First-principles data

At the GGA-PBE level, ordered CdSe0.4Te0.6 (I-4m2) (at 1 GPa) shows a directional harmonic mean hole mass ⟨1/mh*⟩⁻¹ of 0.137 m_0.